Simulation summary

1. HfZr3CN3 in R3m, S substituting for N (site 2 of 3), 1 in 12: DFT (PBEsol) DOS near E$_{F}$ (about ±0.4 eV) 0.266 states/eV per atom
2. cubic nickel diarsenide, neutral missing Ni atom, 24-atom host supercell: DFT-LDA DOS near E$_{F}$ (about ±0.4 eV) 0.436 states/eV per atom
3. titanium aluminum carbide 312 in P6$_{3}$/mmc: LAK DOS near E$_{F}$ (about ±0.4 eV) 0.295 states/eV per atom
4. GdYSb2 in R-3m, neutral Y vacancy, 28-atom cell: r2SCAN meta-GGA DOS near E$_{F}$ (about ±0.4 eV) 0.320 states/eV per atom, spin polarisation in the vicinity of the Fermi level -2.60 %, net spin magnetisation per cell 48.94 μB, highest spin moment of any atom 7.064 μB
5. ScTa$_{2}$NbRe$_{2}$ in Cm: RPBE DOS near E$_{F}$ (about ±0.4 eV) 0.504 states/eV per atom
6. Hf5C2N3 in C2/m: DFT (PBE) DOS near E$_{F}$ (about ±0.4 eV) 0.220 states/eV per atom
7. CuRh$_{2}$S$_{4}$ in I4$_{1}$/amd, neutral missing Cu atom, 28-atom host supercell: revPBE (remark: doubtful) DOS near E$_{F}$ (about ±0.4 eV) 0.610 states/eV per atom
8. ThCr2Si2-type Ba122, neutral missing Ba atom, 25-atom host supercell: DFT-LDA (remark: doubtful) DOS near E$_{F}$ (about ±0.4 eV) 0.870 states/eV per atom
9. beryllium in P6$_{3}$/mmc: DFT (PBE) DOS near E$_{F}$ (about ±0.4 eV) 0.066 states/eV per atom, orientationally averaged unscreened plasma frequency 5.680 eV, ħω_p,ab 6.090 eV, unscreened plasma frequency along c 4.756 eV, direction-averaged ρλ 19.32 10⁻¹⁶ Ω m², basal-plane ρλ 17.20 10⁻¹⁶ Ω m²
10. trinickel tetrasulfide in I4$_{1}$/amd, Co atom occupying a Ni lattice site (6-fold site), 1/12 substitution: r2SCAN meta-GGA DOS near E$_{F}$ (about ±0.4 eV) 0.473 states/eV per atom
11. Mn$_{2}$Co$_{4}$GaSi in R$\bar{3}$m, neutral missing Mn atom, 32-atom host supercell: r2SCAN meta-GGA DOS near E$_{F}$ (about ±0.4 eV) 0.562 states/eV per atom, spin polarisation in the vicinity of the Fermi level 12.00 %, net spin magnetisation per cell 34.92 μB, highest spin moment of any atom 2.967 μB
12. tetragonal tin monoxide, Cu atom occupying a Sn lattice site, -0.75% biaxial strain in the (001) plane, 1/16 doping: PBE+D3(BJ) DOS near E$_{F}$ (about ±0.4 eV) 0.110 states/eV per atom, spin polarisation in the vicinity of the Fermi level -38.78 %, net spin magnetisation per cell 0.803 μB, highest spin moment of any atom 0.472 μB
13. Fe$_{4}$MnPdPt$_{2}$Ni$_{8}$ in Fmm2: DFT-LDA DOS near E$_{F}$ (about ±0.4 eV) 1.021 states/eV per atom, spin polarisation in the vicinity of the Fermi level -39.11 %, highest spin moment of any atom 2.939 μB
14. AgCuIn$_{4}$ in I422, Ge atom occupying an In lattice site, dopant: Ge, 25%: DFT-LDA DOS near E$_{F}$ (about ±0.4 eV) 0.322 states/eV per atom
15. SrHfSb$_{4}$ in Aem2, W atom occupying a Hf lattice site, 1/4 substitution: DFT (PBE) DOS near E$_{F}$ (about ±0.4 eV) 0.576 states/eV per atom
16. alpha-gold monoselenide, S atom occupying a Se lattice site (site 1 of 2), 1/12 substitution: r²SCAN+D3(BJ) DOS near E$_{F}$ (about ±0.4 eV) 0.122 states/eV per atom
17. Hf2Ti3CN4 in R-3m, neutral Ti vacancy (site 2 of 2), 40-atom cell: DFT (PBEsol) DOS near E$_{F}$ (about ±0.4 eV) 0.344 states/eV per atom
18. Ti$_{2}$Fe$_{3}$Ga in P6$_{3}$/mmc: DFT (PBE) (remark: doubtful) DOS near E$_{F}$ (about ±0.4 eV) 0.749 states/eV per atom, spin polarisation in the vicinity of the Fermi level 6.83 %, highest spin moment of any atom 1.609 μB
19. ZrTiVN3 in P-3m1, S substituting for N (next to 6 Zr), 5.56% S: DFT (PBEsol) DOS near E$_{F}$ (about ±0.4 eV) 0.544 states/eV per atom
20. Si2GeSn in P3m1, Bi substituting for Sn, 25% Bi: WC DOS near E$_{F}$ (about ±0.4 eV) 0.218 states/eV per atom
21. GeSi2C2Sn in P3m1, Ga substituting for Si (next to 4 Ge), 25% Ga: DFT-LDA DOS near E$_{F}$ (about ±0.4 eV) 0.162 states/eV per atom
22. Mo3NbS8 in P-6m2, P substituting for S (site 4 of 4), 12.5% P: PBE+D3(BJ) (remark: doubtful) DOS near E$_{F}$ (about ±0.4 eV) 0.394 states/eV per atom
23. WSiC2 in P63mc, neutral Si vacancy, 32-atom cell: r²SCAN+rVV10 DOS near E$_{F}$ (about ±0.4 eV) 0.349 states/eV per atom
24. In$_{2}$Al$_{2}$PSb$_{3}$ in R3m, Ge atom occupying a P lattice site, 1/4 substitution: DFT (PBEsol) DOS near E$_{F}$ (about ±0.4 eV) 0.148 states/eV per atom